BaZnTiSe<sub>4</sub>(100) slab [P4/nbm], 8.1 Å film | HISS | electron affinity: 3.63 eV
Cs<sub>2</sub>PdTeO<sub>6</sub>(11-20) slab [P-3m1], 12.8 Å film | HSE12s | electron affinity: 3.67 eV
YMoO<sub>3</sub>(100) slab [Pnma], 8.8 Å film | HSE12s (remark: not the ground state) | electron affinity: 2.61 eV
Mg<sub>2</sub>GeSiN<sub>4</sub>(110) slab [Pmn2<sub>1</sub>], 8.4 Å film | DFT (PBEsol) | electron affinity: 2.77 eV
ordered Hf<sub>0.75</sub>Ti<sub>0.25</sub>S<sub>2</sub> [R-3m], two-dimensional crystal, 1 layer | HSEsol+SOC | electron affinity: 5.33 eV
Sn<sub>2</sub>PtSe<sub>6</sub> [P-31m], two-dimensional crystal, 1 layer | vdW-DF2 | electron affinity: 4.94 eV
γ-TaNO(001) slab, 12.8 Å film | optB88-vdW | electron affinity: 4.45 eV
SrY<sub>2</sub>F<sub>8</sub>(001) slab [C2], 5.1 Å film | HSE12 | electron affinity: 1.06 eV
Ca<sub>4</sub>PbTe<sub>5</sub>(100) slab [I4/mmm], 9.0 Å film | DFT (r2SCAN) | electron affinity: 3.15 eV
Ga2BP3 [P3m1], (11-20) surface, 3.6 Å film | hybrid DFT (HSE06) | electron affinity: 3.65 eV
ordered In<sub>0.5</sub>Ga<sub>0.5</sub>Sb(010) slab [Pmc2<sub>1</sub>], 7.7 Å film | HISS | electron affinity: 3.86 eV
Sb<sub>6</sub>STe<sub>8</sub> [Cm], two-dimensional crystal, 1 layer | DFT (LDA) (remark: doubtful) | electron affinity: 4.50 eV
K<sub>6</sub>AsBi(11-20) slab [P-6m2], 5.9 Å film | hybrid DFT (HSE06) | electron affinity: 1.69 eV
BaPdO<sub>3</sub>(11-20) slab [P6<sub>3</sub>mc], 11.3 Å film | mBEEF | electron affinity: 3.42 eV
MgCu<sub>2</sub>Se<sub>2</sub>, slab model of the (11-20) surface, about 8 Å thick (on the ordered crystal's own axes), with Te for the outermost Se | DFT (PBEsol) | electron affinity: 3.82 eV
ScCuO<sub>2</sub>, slab model of the (11-20) surface, about 10 Å thick, with In for the outermost Sc | DFT (PBEsol) | electron affinity: 3.56 eV
(010) Cd5SSeTe3 surface [Cm, monoclinic], 8.9 Å thick film | DFT (r2SCAN) | electron affinity: 3.90 eV
AgAlSe<sub>2</sub>(11-20) slab [R-3m], 5.6 Å film | DFT (r2SCAN) | electron affinity: 4.27 eV
Pb2Ti3O8 [C2/m], (110) surface, 10.6 Å film | HISS | electron affinity: 2.28 eV
ScSe<sub>2</sub>, titanium dopant on a scandium site in a sheet, 1 in 12 | DFT (PBEsol) | electron affinity: 5.01 eV
Ga<sub>3</sub>Al<sub>2</sub>P<sub>3</sub>Sb<sub>2</sub>(100) slab [Imm2], 6.1 Å film | DFT (r2SCAN) | electron affinity: 4.85 eV
Sc<sub>2</sub>CS(11-20) slab [P6<sub>3</sub>/mmc], 8.5 Å film | r2SCAN+rVV10 | electron affinity: 3.73 eV
YAgOSe(11-20) slab [R-3m], 7.9 Å film | HISS | electron affinity: 3.53 eV
Sn<sub>3</sub>Si<sub>6</sub>C(010) slab [Imm2], 3.9 Å film | r2SCAN+D3(BJ) | electron affinity: 4.71 eV